Computed values

According to PBEsol, Sc substituting for Ca in CaF2 (Pnma) (1 in 8) has a substitutional energy of 2.45 eV.

At the HSE06 level, Au on the Pb site (site 3 of 5) in CdPb₅Se₃Te₃ (Pmm2) (1 in 10) (remark: doubtful: it includes the strain energy of another functional's geometry) shows a substitutional energy of 1.68 eV.

At the HSE06 level, Sr on the Mg site in geikielite (MgO₃Ti) (1 in 14) (remark: doubtful: two programs disagree under PBEsol) shows a substitutional energy of 0.78 eV.

At the SG4 level, Au substituting for Zn in TiCu4ZnAl2 (P4/mmm) (1 in 4) (remark: doubtful: it includes the strain energy of another functional's geometry) shows a substitutional energy of 0.08 eV.

At the PBEsol level, Mn substituting for Ru in RuFeRhGa (F-43m) (1 in 8) shows a substitutional energy of 0.49 eV.

According to HSE06, Se on the F site (next to 1 Hf and 1 Li) in lithium calcium hafnium fluoride Li₂CaHfF₈ (I4̄) (1 in 32) has a substitutional energy of 6.97 eV.

At the r²SCAN level, Hf on the Nb site (next to 1 C and 4 N) in AlCNNb (P3m1) (1 in 12) shows a substitutional energy of -0.97 eV.

According to HSE06, Ag on the Pt site (next to 4 Mg and 8 Pt) in MgPt₆Bi intermetallic (P4/mmm) (1 in 24) (remark: doubtful: it includes the strain energy of another functional's geometry) has a substitutional energy of 0.54 eV.

At the MS0 level, As on the P site in O₅PTa (P4/nmm) (1 in 8) (remark: doubtful: it includes the strain energy of another functional's geometry) shows a substitutional energy of 4.38 eV.

According to SevenNet-l3i5+D3(BJ) (machine-learned potential), F on the P site in chalcopyrite CdGeP₂ (1 in 16) has a substitutional energy of -1.87 eV.

According to PBEsol, Re on the Co site in CoO₂Pd delafossite (1 in 7) has a substitutional energy of 1.47 eV.

At the HSE06 level, Ta substituting for Cr in Cr3Si (Pm-3n) (1 in 24) shows a substitutional energy of -0.49 eV.